First-principles data

With MACE-MPA-0+D3(BJ) (machine-learned potential), we obtain for La1 O4 Sb1 (C2/c) (remark: without LO-TO splitting) a highest zone-center phonon frequency of 687 cm⁻¹.
Calculations on PbGeO4 (I-4m2) with PET-OMat-S (machine-learned potential) yield a lowest optical phonon at the zone centre (negative if imaginary) of -43.14 cm⁻¹.
With r²SCAN, we obtain for Ge1 Ni3 (P6$_3$/mmc) (uniaxial strain ∥ [1$\bar{1}$00]: -1.2%) a mean transverse strain of 0.375 %.
With optB88-vdW, we obtain for Ba1 H1 N1 (I4mm) a volume of 18 Å³ per atom.
Calculations on Ir1 Nb3 Ni2 (P4/mmm) (in the unit cell of Nb$_3$IrPt$_2$) with PBEsol (remark: without LO-TO splitting) yield a highest zone-center phonon frequency of 180 cm⁻¹.
With PET-OMat-S (machine-learned potential), we obtain for Co6 Sc4 Ti1 V1 (C2/m) a lowest optical phonon at the zone centre (negative if imaginary) of 89.52 cm⁻¹.
With PBEsol, we obtain for trigonal BaSi$_2$ (P$\bar{3}$m1) ((11$\bar{2}$0)-plane biaxial strain: -2.25%, cell clamped out of plane) an electron-phonon coupling constant λ of 0.436 and an electrons' mean free path at 300 K of 7.697 nm.
With optB86b-vdW, we obtain for Al2 Ca2 Mg1 Se6 (P1) (remark: doubtful: it includes the strain energy of another functional's geometry) a formation energy of -1.2 eV per atom.
Calculations on Re3 S2 Se1 Te3 (Cm) (at 6 GPa) with r2SCAN+D3(BJ) yield a density of states within about 0.2 eV of the Fermi level of 0.419 states/eV per atom.
With r²SCAN, we obtain for Cu2 Si1 Ti1 (F$\bar{4}$3m) a density of states within about 0.2 eV of the Fermi level of 0.542 states/eV per atom, a mean Fermi velocity of 3.475 10⁵ m/s, a Drude plasma energy (mean over directions) of 3.979 eV and a resistivity times mean free path, ρλ (mean over directions) of 13.33 10⁻¹⁶ Ω m².
Calculations on Be1 Hg1 S3 Zn1 (Imm2) with AFQMC yield a cohesive energy of 3.195 eV/atom.
Calculations on Cl3 Si1 (R$\bar{3}$) (at 4 GPa) with HSE06+D3 yield a lowest optical phonon at the zone centre (negative if imaginary) of 50.01 cm⁻¹.
Calculations on Ag1 Cu1 (P$\bar{6}$m2) with HSE06 yield an elastic constant C13 of 64.51 GPa, an elastic constant C33 of 161.1 GPa, an elastic constant C44 of 26.68 GPa, a Poisson's ratio (Hill average) of 0.355, a longitudinal speed of sound in a polycrystal of 3.933 km/s and a transverse speed of sound in a polycrystal of 1.863 km/s.
Calculations on FeAsTe (P21/c) (-3% uniaxial strain along [010], other dimensions held) with HISS (remark: without LO-TO splitting) yield a highest zone-center phonon frequency of 372 cm⁻¹.
Calculations on Br1 Cd2 Cl5 Cs2 (Cm) with PBEsol yield a hole mass (harmonic mean over directions) of 2.515 m_e, a shear modulus (Hill average) of 10.29 GPa, a Young's modulus (Hill average) of 27.28 GPa, a Poisson's ratio (Hill average) of 0.326 and a longitudinal speed of sound in a polycrystal of 3.052 km/s.
Calculations on tetragonal CaWO$_4$ (applied [110]–[001] shear of +3.38%) with PET-MAD-S 1.6 (machine-learned potential) yield an energy relative to the unstrained cell of 1.553 meV/atom and a shear stress of 1.137 GPa.